When MgV2O6 (C2/m) is calculated with PET-MAD-S 1.6 (machine-learned potential), the volume per atom is 13 Å3/atom.